[MACE-MPA-0 (machine-learned potential)] BaAl₂ZrO₆ (space group P4/mmm), at p = 5 GPa: cell volume per atom = 11 A^3/atom
[PET-OMat-S (machine-learned potential)] Au₂In₃Sb (space group R3m): cell volume per atom = 25 A^3/atom
[PET-OMat-S+D3(BJ) (machine-learned potential)] KSrHfBiO₆ (space group F4̄3m): cell volume per atom = 14 A^3/atom
[PET-MAD-S 1.6 (machine-learned potential)] VAlN (space group P4/nmm): cell volume per atom = 11 A^3/atom